Crystal & System & Functional & Remark & ΔG⦵ at 25 °C [kJ mol⁻¹] \\
\hline
aqueous conversion of [Ti(C3H5O3)(OH)(H2O)3]²⁺ (distorted octahedral, singlet, ligand bound by 1 alcohol O and 1 carboxyl O, protonated at carboxyl O) to [Ti(C3H5O3)(OH)(H2O)4]²⁺ (octahedral, singlet, ligand bound by 1 alcohol O, protonated at carboxyl O) & balanced by liquid water; ligand, in any protonation state: L-lactate & r2SCAN-D4/SMD//B3LYP-D4 with no outer waters & not checked against measurements & 4.9 \\